First-principles data

We ran r2SCAN on the hcp Ru(0001) / Sc-terminated CrB-type ScSi(010) junction (bottom-up layer order, 9:4 surface-cell ratio, up to 2.1% applied strain, close-packed rows parallel) (remark: this method missed its lab check; an idealized interface; a lower structure may exist) and found that its work of adhesion of ScSi on Ru is 3.08 J/m². We ran PBEsol on the MnP-type NiSi(010) / 4 atomic planes of hcp Ti(0001) / bcc W(110) junction (stack listed bottom to top, 3:12:13 surface unit cells, maximum strain 2.9%, twist between close-packed rows of successive crystals 13° then 0°) (remark: the same calculation in r2SCAN missed its lab check; an idealized interface) and found that its work of adhesion (between the lower NiSi and the Ti) is 4.34 J/m² and its work of adhesion between the Ti and the upper W is 5.30 J/m². We ran r2SCAN on the fcc Cu(111)–C11b MoSi2(110) contact (bottom-up layer order, 3:1 surface-cell ratio, up to 1.7% applied strain, close-packed rows parallel) (remark: this method missed its lab check; an idealized interface) and found that its work of adhesion of MoSi2 on Cu is 2.84 J/m². When the C54 TiSi2(001) / CsCl-type IrAl(110) junction (bottom layer first, surface-cell ratio 5:8, at most 1.2% strain, each crystal's close-packed direction rotated by 23° relative to that of the one below, lattice parameters ordered a < b < c) is calculated with r2SCAN (remark: this method missed its lab check; an idealized interface; it has moments that may be an artifact), the Wad (IrAl on TiSi2) is 2.93 J/m². When the coincidence interface of tetragonal MoSi2(110) with bcc Ta(110) (matched at 3:7 surface cells, rotated by 24.7°, Ta strained by 1.4% and -3.1%) is calculated with RPBE (remark: the same calculation in r2SCAN missed its lab check; an idealized interface), the Wad is 3.81 J/m². When the Cu(111)/Nb(110)/Cu(111) heterostructure (fcc/bcc/fcc, 4 atomic planes of Nb) (stack listed bottom to top, 14:10:14 surface unit cells, maximum strain 2.1%, twist between close-packed rows of successive crystals 9° then 9°, leads aligned) is calculated with PBEsol (remark: the same calculation in r2SCAN missed its lab check; an idealized interface), the work of adhesion between the Nb and the upper Cu is 3.39 J/m². When the Si-terminated fluorite NiSi2(111) / 7 atomic planes of Ta-terminated rock-salt TaN(111) / Si-terminated fluorite NiSi2(111) junction (stack listed bottom to top, 3:4:3 surface unit cells, maximum strain 3%, twist between close-packed rows of successive crystals 30° then 30°, leads aligned) is calculated with RPBE (remark: the same calculation in r2SCAN missed its lab check; an idealized interface), the work of adhesion at the upper TaN/NiSi2 interface is 2.88 J/m². We ran PBEsol on the L12 Al3Sc(111) / 4 atomic planes of rock-salt TiN(001) / L12 Al3Sc(111) junction (stack order bottom-up, domain matching of 3:10:3 surface cells, strains within 2.3%, close-packed directions coincident, electrodes aligned) (remark: the same calculation in r2SCAN missed its lab check; an idealized interface) and found that its work of adhesion at the upper TiN/Al3Sc interface is 1.47 J/m². When the N-terminated rock-salt TiN(111) / MnP-type NiSi(010) junction (lower crystal first, 15:4 ratio of surface cells, max. strain 3%, 6° between close-packed directions of adjacent crystals) is calculated with RPBE (remark: the same calculation in r2SCAN missed its lab check; an idealized interface), the Wad (NiSi on TiN) is 1.71 J/m². When the fcc Rh(111) / D022 Al3Ti(112) junction (lower crystal first, 13:3 ratio of surface cells, max. strain 2.2%, 21° between close-packed directions of adjacent crystals) is calculated with RPBE (remark: the same calculation in r2SCAN missed its lab check; an idealized interface), the work of adhesion of Al3Ti on Rh is 3.66 J/m². When the fcc Cu(001) / fcc Ir(001) junction (listed from the bottom up, coherent, strained by up to 3.8%, close-packed rows parallel) is calculated with RPBE (remark: the same calculation in r2SCAN missed its lab check; an idealized interface), the Wad of the Cu/Ir interface with Cu below is 3.62 J/m². We ran r2SCAN on the WSi2/TiN/WSi2 heterostructure with C11b (110) leads and a rocksalt (111) spacer that is N-terminated and 7 atomic planes thick (stack listed bottom to top, 3:7:3 surface unit cells, maximum strain 1%, twist between close-packed rows of successive crystals 19° then 19°) (remark: this method missed its lab check; an idealized interface) and found that its work of adhesion at the upper TiN/WSi2 interface is 2.51 J/m². When the fcc Cu(111) / Zr-terminated CrB-type ZrSi(010) junction (bottom-up layer order, 15:6 surface-cell ratio, up to 1.5% applied strain, close-packed rows parallel) is calculated with r2SCAN (remark: this method missed its lab check; an idealized interface; it has moments that may be an artifact), the work of adhesion of ZrSi on Cu is 2.49 J/m². When the CsCl-type NiAl(110) / 15 atomic planes of Ta-terminated rock-salt TaN(111) / CsCl-type NiAl(110) junction (listed from the bottom up, matched at 8:11:8 surface cells, strained by up to 2.4%, each crystal's close-packed rows turned from the last one's by 8° then 8°) is calculated with RPBE (remark: the same calculation in r2SCAN missed its lab check; an idealized interface; a layer is distorted or partly rebuilt; a lower structure may exist), the work of adhesion at the upper TaN/NiAl interface is 3.45 J/m². When the fcc Rh(111) / CsCl-type NiAl(110) junction (listed from the bottom up, matched at 13:7 surface cells, strained by up to 0.8%, close-packed rows parallel) is calculated with RPBE (remark: the same calculation in r2SCAN missed its lab check; an idealized interface), the work of adhesion of NiAl on Rh is 3.41 J/m². We ran r2SCAN on the fcc Ir(111) / 11 atomic planes of N-terminated rock-salt TiN(111) / fcc Ir(111) junction (listed from the bottom up, matched at 16:13:16 surface cells, strained by up to 0.5%, each crystal's close-packed rows turned from the last one's by 14° then 14°, the two leads aligned) (remark: this method missed its lab check; an idealized interface; a lower structure may exist) and found that its Wad between the TiN and the upper Ir is 1.85 J/m². We ran PBEsol on the Mo(110)/2 ML Ti(0001)/Mo(110) (bcc/hcp/bcc) stack (ordered bottom → top, 15:14:15 lateral supercell, strained ≤0.9%, close-packed directions in parallel) (remark: the same calculation in r2SCAN missed its lab check; an idealized interface; a layer is distorted or partly rebuilt) and found that its work of adhesion between the Ti and the upper Mo is 5.17 J/m². We ran PBEsol on the coincidence interface of CoAl(110) with Si-terminated 3C-SiC(111) (matched at 8:11 surface cells, rotated by 12.4°, SiC strained by 3.1% and -3.3%) (remark: the same calculation in r2SCAN missed its lab check; an idealized interface; the interface was relaxed in a higher electronic state; its electronic or magnetic state is unsure) and found that its Wad is 3.94 J/m². When the coincidence interface of C54 TiSi2(001) with bcc Ta(110) (matched at 6:15 surface cells, rotated by 10.7°, Ta strained by 1.6% and 0.2%, with a the shortest axis and c the longest) is calculated with RPBE (remark: the same calculation in r2SCAN missed its lab check; an idealized interface), the Wad is 3.39 J/m² and the work of separation for a clean split at the interface, with no atoms transferred between the faces is 3.40 J/m². We ran RPBE on the coincidence interface of Cu(111) with N-terminated TiN(111) (matched at 4:3 surface cells, rotated by 30°, TiN strained by -2.4% and -2.4%) (remark: the same calculation in r2SCAN missed its lab check; an idealized interface) and found that its Wad is 1.06 J/m². When the C49 ZrSi2(001) / 7 atomic planes of N-terminated rock-salt TiN(111) / C49 ZrSi2(001) junction (stack listed bottom to top, 4:15:4 surface unit cells, maximum strain 3.8%, twist between close-packed rows of successive crystals 5° then 5°) is calculated with PBEsol (remark: the same calculation in r2SCAN missed its lab check; an idealized interface; a lower structure may exist), the work of adhesion at the upper TiN/ZrSi2 interface is 3.46 J/m². We ran r2SCAN+rVV10 on the coincidence interface of RuAl(110) with Ta-terminated WC-type TaN(0001) (6:10 coincidence cell, rotation angle 24.7°, TaN strained by 1.6% and -0.5%) (remark: the same calculation in r2SCAN missed its lab check; an idealized interface) and found that its Wad is 5.66 J/m². We ran r2SCAN+rVV10 on the coincidence interface of Ir(111) with two sheets of graphene (surface cell ratio 13:16, relative rotation 13.9°, residual graphene strain -0.5% / -0.5%) (remark: the same calculation in r2SCAN missed its lab check; an idealized interface) and found that its Wad is 0.58 J/m².